| Compound | Symmetry | Case | Theory | Remark | Result |
|---|---|---|---|---|---|
| monoclinic W3MoS4Te4 | Pm | Br_S center (site 2 of 4), 1 in 8 | PBE+D3(BJ) | - | substitution energy 0.98 eV |
| hexagonal InGaSe2 | P63mc | freestanding sheet, 1 layer | DFT (LDA) | doubtful | electron affinity (EA) 4.21 eV |
| TiSn3S7Se | - | neutral v_Sn center (next to 5 S and 1 Se) in a sheet, 36-atom cell | revPBE | - | calculated largest energy gap near the Fermi level 0.393 eV; calculated energy gap between occupied and unoccupied states 0.393 eV |
| monoclinic HfTiS4 | P2/m | freestanding sheet, 1 layer | SCAN | - | calculated direct gap Eg,dir 0.656 eV |
| VSnO4 | I41md | - | AM05 | - | magnetization M 0.17 μB per atom |
| monoclinic InAlO3 | Cm | - | HSEsol | - | calculated bandgap energy 3.10 eV |
| MnFe2Co | Cmmm | - | PET-OMat-S (machine-learned potential) | - | formation energy per atom 0.04 eV per atom |
| Nb2C | - | (10-10)-oriented slab, about 8 Å thick, with Ti for the outermost Nb | DFT (LDA) | - | DOS within ~0.2 eV of EF 0.993 states/eV per atom; largest local spin magnetic moment μ_spin 0.000 Bohr magnetons |
| wurtzite SiC | - | (10-10) face, 16.0 Å film, hydrogen-capped | SCAN | - | electron affinity (EA) 2.23 eV |
| monoclinic AlBNAs | Cm | (010) face, 3.9 Å film | DFT-PBEsol | - | WF 4.26 eV |
| alpha-PtO2 | P-3m1 | freestanding sheet, 2 layers | PBE+D3(BJ) | - | electron band mass 1.11 m_0 |
| R8 Si | R-3 | neutral H interstitial, 32-atom cell | DFT-PBEsol | - | greatest distance moved by any host atom 0.497 Å |
| LiAg2 | P-3m1 | - | PET-OMat-S (machine-learned potential) | - | Hill-averaged shear modulus GH 18.76 GPa; Young's modulus E in the Hill approximation 50.69 GPa; elastic stiffness constant C11 98.08 GPa; elastic stiffness constant C12 49.14 GPa; elastic stiffness constant C13 32.12 GPa; elastic stiffness constant C33 90.06 GPa |
| Ti2TaNbO8 | Immm | - | optB88-vdW | - | DOS within ~0.4 eV of EF 0.498 states/eV per atom; degree of spin polarisation around EF 23.53 %; largest local spin magnetic moment μ_spin 0.255 Bohr magnetons; energy of mixing ΔE_mix (reference states: TiNbO4 and TiTaO4, both in space group Cmmm) -3.000 meV/atom |
| tetragonal SnGeO4 | P-421m | (100) face, 4.6 Å film | DFT (LDA) | - | calculated bandgap energy 2.44 eV |
| IrO2 | Pa-3 | Cr substituting for Ir, 1 in 8 | DFT-PBEsol | doubtful | substitution energy -3.18 eV |
| AlBN2 | Cm | - | revPBE+D3(BJ) | doubtful: it includes the strain energy of another functional's geometry | formation energy per atom -1.16 eV per atom |
| trigonal TiPt3SSe7 | P3m1 | neutral v_Se center (site 4 of 7), 36-atom cell, from the pure elements | PBE+D3(BJ) | - | E_form 1.94 eV |
| KNO3 phase IV | Pnma | (010) face, 7.9 Å film | hybrid DFT (HSE06) | - | calculated bandgap energy 4.48 eV |
| orthorhombic HfNbC2 | Pmmn | neutral v_Hf center, 32-atom cell | DFT-PBE | - | average outward displacement of the defect's nearest neighbors 0.064 Å; greatest distance moved by any host atom 0.108 Å |
| InGa5Al2P6Sb2 | Fmm2 | - | DFT (r2SCAN) | - | electron band mass 0.16 m_0 |
| orthorhombic CsBaI3 | Pnma | - | MACE-MPA-0 (machine-learned potential) | - | atomic volume 52.4 Å³/atom |
| PdPt2SeS5 | - | freestanding sheet | hybrid DFT (HSE06) | doubtful: it includes the strain energy of another functional's geometry | enthalpy of mixing from the two-dimensional end members Pt3SeS5 and Pd3SeS5 of the same structure type 0.951 meV/atom |
| trigonal TiSnTaS6 | P3m1 | - | PBE+D3(BJ) | - | DOS within ~0.4 eV of EF 0.256 states/eV per atom |